Simulation summary

Task: estimate the r2SCAN+rVV10 result for tetragonal SrTiO3(001) with TiO2 termination, initially bare, after exchange of 7.4 O/nm², each for 2 F (simulation cell with a 1.21 nm² cross-section parallel to the surface) (remark: a rebuilt layer, which a real surface needn't reach; the slab may be too thin).
Answer: mean Bader charge before the modification (surface Sr bonded to 1 F of the added atoms) 1.62 e, mean Bader charge after the modification (surface Sr bonded to 1 F of the added atoms) 1.62 e, mean length of the intact back bonds to O before the modification (surface Sr bonded to 1 F of the added atoms) 2.699 Å and mean length of the intact back bonds to O after the modification (surface Sr bonded to 1 F of the added atoms) 2.720 Å